DFT results

At the DFT (r2SCAN) level, a substitutional Sb atom (SbPd) in palladium (1 out of 27) shows a lattice constant a of 3.921 Å, a mean distance from the doped site to its 12 nearest neighbours of 2.776 Å and a change in volume per atom of 1.125 %.
In the lab, RuSi (P213) shows a = 4.703 Å (FeSi type). At the DFT (r2SCAN) level, FeSi-type ruthenium monosilicide (space group No. 198) shows a lattice constant a of 4.709 Å.
According to DFT (r2SCAN), Na₂YScSe₄ (space group No. 10) has a lattice constant a of 6.983 Å, a lattice constant b of 4.032 Å and a lattice constant c of 7.288 Å.
At the DFT (r2SCAN) level, Co replacing Cu (CoCu) in CuInSiTe₄ (space group No. 82) (1 out of 5) shows a lattice constant a of 6.248 Å, a lattice constant c of 11.36 Å, a mean distance from the doped site to its 4 nearest neighbours of 2.550 Å and a change in volume per atom of 0.108 %.
According to DFT (r2SCAN), TaWGeSi3 (space group P4mm) has a lattice constant a of 3.269 Å and a lattice constant c of 8.058 Å.
According to DFT (r2SCAN), Br replacing O (BrO) (6-fold site) in Ca₂Ga₂O₅ (space group No. 46) (1 out of 20) has a lattice constant a of 14.66 Å, a lattice constant b of 6.106 Å, a lattice constant c of 5.425 Å and a change in volume per atom of 11.61 %.
Experiment gives Hf2S (P63/mmc) a = 3.374, c = 11.788 Å (hexagonal). At the DFT (r2SCAN) level, dihafnium sulfide (space group No. 194) shows a lattice constant a of 3.381 Å and a lattice constant c of 11.74 Å.
At the DFT (r2SCAN) level, Zr₄CuNi (space group No. 97) shows a lattice constant a of 6.568 Å, a lattice constant c of 5.183 Å, a density of 7.235 g/cm³, a mean distance to the nearest neighbour of 2.720 Å and a mean distance from Ni to its 10 nearest neighbours of 2.746 Å.